PBEsol (partly with r2SCAN force constants) + T-matrix and Boltzmann transport predicts that substitutional Cr on the Ga site (CrGa) in α-gallium mononitride (q = +1, S = 2/2, without phonon–carrier scattering, n_def = 1×10²⁰ cm⁻³) (remark: the same calculation in r2SCAN missed its lab check on dopants that give free carriers; the defect's scattering is probably a little low; leaves out scattering by the defect's spin or reorientation; the change in the bonds probably reaches beyond the atoms calculated; from a small supercell, whose images affect the defect strongly) has an average phonon-defect relaxation rate 1/τ at 1 THz, force-constant change only of 0.010 ns⁻¹, an average phonon-defect relaxation rate 1/τ at 1.5 THz, force-constant change only of 0.055 ns⁻¹, an average phonon-defect relaxation rate 1/τ at 2 THz, force-constant change only of 0.19 ns⁻¹, an average phonon-defect relaxation rate 1/τ at 3 THz, force-constant change only of 1.1 ns⁻¹, an average phonon-defect relaxation rate 1/τ at 4 THz, force-constant change only of 5.8 ns⁻¹ and an average phonon-defect relaxation rate 1/τ at 6 THz, force-constant change only of 17 ns⁻¹. r2SCAN + T-matrix and Boltzmann transport predicts that substitutional Ge on the C site (GeC) in zinc-blende carborundum (neutral charge state, defect density 1×10²⁰ cm⁻³) (remark: this method missed its lab check) has an average phonon-defect relaxation rate 1/τ at 2 THz, force-constant change only of 0.057 ns⁻¹, an average phonon-defect relaxation rate 1/τ at 3 THz, force-constant change only of 0.32 ns⁻¹, an average phonon-defect relaxation rate 1/τ at 4 THz, force-constant change only of 1.2 ns⁻¹, an average phonon-defect relaxation rate 1/τ at 6 THz, force-constant change only of 11 ns⁻¹, an average phonon-defect relaxation rate 1/τ at 8 THz, force-constant change only of 100 ns⁻¹ and an average phonon-defect relaxation rate 1/τ at 12 THz, force-constant change only of 74 ns⁻¹. r2SCAN + T-matrix and Boltzmann transport gives C on N's site in wurtzite AlN (P63mc) (neutral, 1 unpaired electron, 1e20 defects/cm³) (remark: this method missed its lab check; leaves out scattering by the defect's spin or reorientation) an average phonon-defect relaxation rate 1/τ at 2 THz, force-constant change only of 15 ns⁻¹, an average phonon-defect relaxation rate 1/τ at 3 THz, force-constant change only of 170 ns⁻¹, an average phonon-defect relaxation rate 1/τ at 4 THz, force-constant change only of 310 ns⁻¹, an average phonon-defect relaxation rate 1/τ at 6 THz, force-constant change only of 120 ns⁻¹, an average phonon-defect relaxation rate 1/τ at 8 THz, force-constant change only of 72 ns⁻¹ and an average phonon-defect relaxation rate 1/τ at 12 THz, force-constant change only of 61 ns⁻¹. r2SCAN + T-matrix and Boltzmann transport gives substitutional S (SC) in diamond (carbon) (neutral charge state, defect density 1×10²⁰ cm⁻³) (remark: this method missed its lab check) an average phonon-defect relaxation rate 1/τ at 4 THz, force-constant change only of 2.0 ns⁻¹, an average phonon-defect relaxation rate 1/τ at 6 THz, force-constant change only of 17 ns⁻¹, an average phonon-defect relaxation rate 1/τ at 8 THz, force-constant change only of 170 ns⁻¹, an average phonon-defect relaxation rate 1/τ at 12 THz, force-constant change only of 250 ns⁻¹, an average phonon-defect relaxation rate 1/τ at 16 THz, force-constant change only of 160 ns⁻¹ and an average phonon-defect relaxation rate 1/τ at 24 THz, force-constant change only of 110 ns⁻¹. PBEsol (partly with r2SCAN force constants) + T-matrix and Boltzmann transport predicts that substitutional Li on the In site (LiIn) in bixbyite diindium trioxide (Ia-3) (In(C2) site, q = -2, without phonon-carrier scattering, n_def = 1e20 cm⁻³) (remark: the same calculation in r2SCAN missed its lab check on dopants that give free carriers; the defect's scattering is probably a little low; the change in the bonds probably reaches beyond the atoms calculated; rough, as an atom is too loosely held to be harmonic) has an average phonon-defect relaxation rate 1/τ at 0.5 THz, force-constant change only of 0.098 ns⁻¹, an average phonon-defect relaxation rate 1/τ at 1 THz, force-constant change only of 5.9 ns⁻¹, an average phonon-defect relaxation rate 1/τ at 1.5 THz, force-constant change only of 39 ns⁻¹, an average phonon-defect relaxation rate 1/τ at 2 THz, force-constant change only of 64 ns⁻¹, an average phonon-defect relaxation rate 1/τ at 3 THz, force-constant change only of 48 ns⁻¹ and an average phonon-defect relaxation rate 1/τ at 4 THz, force-constant change only of 76 ns⁻¹. HSE06 (partly with r2SCAN force constants) + T-matrix and Boltzmann transport predicts that O at an interstitial site (O_i) in cubic gallium monoarsenide (N_defect = 1e20 cm^-3, charge state -2, free-carrier scattering omitted) (remark: the same calculation in r2SCAN missed its lab check on dopants that give free carriers; the defect's scattering is probably a little low) has an average phonon-defect relaxation rate 1/τ at 0.5 THz, force-constant change only of 0.060 ns⁻¹, an average phonon-defect relaxation rate 1/τ at 1 THz, force-constant change only of 1.1 ns⁻¹, an average phonon-defect relaxation rate 1/τ at 1.5 THz, force-constant change only of 8.6 ns⁻¹, an average phonon-defect relaxation rate 1/τ at 2 THz, force-constant change only of 78 ns⁻¹, an average phonon-defect relaxation rate 1/τ at 3 THz, force-constant change only of 66 ns⁻¹ and an average phonon-defect relaxation rate 1/τ at 4 THz, force-constant change only of 70 ns⁻¹. r2SCAN + T-matrix and Boltzmann transport gives substitutional As on the B site (AsB) in zinc-blende boron nitride (neutral charge state, defect density 1×10²⁰ cm⁻³) (remark: this method missed its lab check) an average phonon-defect relaxation rate 1/τ at 3 THz, force-constant change only of 0.44 ns⁻¹, an average phonon-defect relaxation rate 1/τ at 4 THz, force-constant change only of 1.5 ns⁻¹, an average phonon-defect relaxation rate 1/τ at 6 THz, force-constant change only of 11 ns⁻¹, an average phonon-defect relaxation rate 1/τ at 8 THz, force-constant change only of 84 ns⁻¹, an average phonon-defect relaxation rate 1/τ at 12 THz, force-constant change only of 190 ns⁻¹ and an average phonon-defect relaxation rate 1/τ at 16 THz, force-constant change only of 140 ns⁻¹. HSE06 (partly with r2SCAN force constants) + T-matrix and Boltzmann transport predicts that substitutional Fe on the Ga site (FeGa) in monoclinic gallium sesquioxide (octahedral Ga site, charge +2, 3 unpaired electrons, no free-carrier scattering, 1e20 defects/cm³) (remark: the same calculation in r2SCAN missed its lab check on dopants that give free carriers; the defect's scattering is probably a little low; leaves out scattering by the defect's spin or reorientation; the change in the bonds probably reaches beyond the atoms calculated; the longest shear waves are probably too slow) has an average phonon-defect relaxation rate 1/τ at 1 THz, force-constant change only of 0.55 ns⁻¹.